Calculations on Co_Cu in Cu3NbS3Se (space group R3m, No. 160) (1 in 12) with r2SCAN+rVV10 yield a net spin magnetisation per cell of 2 μ_B and a maximum local spin moment of 1.852 μ_B.